Calculated properties

formula; space group; case; functional; ionization potential [eV]; measured
ordered InTe0.5S0.5; -; freestanding sheet; GGA-PBE; 5.72; -
rock-salt ZnO; Fm-3m; (001) surface, 4.3 Å film; rSCAN; 5.43; ZnO (P63mc): ionisation energy 7.47 eV
(100)-oriented ordered Ge0.25Si0.75 surface; P2/m; hydrogen-terminated film, 6.4 Å thick; GGA-PBE; 4.85; -
MgZnO2; R-3m; (10-10) surface, 4.3 Å film; GGA-PBEsol; 4.10; -